Computed values

Crystal & System & Method & Remark & Ionization potential [eV] \\
\hline
WSSe & atomically thin sheet, -1.5% biaxial strain in its plane & MS2 & doubtful & 5.85 \\
indium monosulfide (InS) & atomically thin sheet, +1.5% biaxial strain in its plane & DFT-PBE & - & 6.26 \\
ordered MoS1.5Se0.5 & atomically thin sheet & MS2 & doubtful & 6.17 \\
HfSSe & sheet, +1.6% uniaxial strain along a shortest lattice vector & DFT-PBE & - & 5.92 \\
lead selenide (PbSe) & atomically thin sheet, -2% biaxial strain in its plane & DFT-PBEsol & - & 4.14 \\
GeSSe & atomically thin sheet & DFT-PBE & - & 5.81 \\
Ge4SSeTe2 & atomically thin sheet & rev-vdW-DF2 & - & 4.45 \\
WSeTe & sheet & rev-vdW-DF2 & doubtful & 5.41 \\
ZrSn2S6 & atomically thin sheet & optB86b-vdW & - & 6.70 \\
ordered W0.5Mo0.5O2 & atomically thin sheet & DFT-PBEsol & - & 6.54 \\
W3S5Te & atomically thin sheet & DFT-PBEsol & doubtful & 5.15 \\
BiSbSTe2 & atomically thin sheet & LAK & doubtful & 6.09 \\
As & sheet & PBE+D3 & doubtful: it relaxed to a cell whose proportions differ from the given one's by over 8% & 4.50 \\
PTeAsSe2 & sheet & DFT-HSE06 & doubtful: the k-points may have missed a band edge, or a crossing of bands & 4.98 \\
platinum diselenide (PtSe2) & atomically thin sheet, +2.4% uniaxial strain in its plane, at right angles to a shortest lattice vector, other dimensions held & DFT-HSE06 & - & 6.20 \\
Sn2Ge2Se5S3 & atomically thin sheet, +1.2% biaxial strain in its plane & DFT-PBEsol & doubtful & 6.13 \\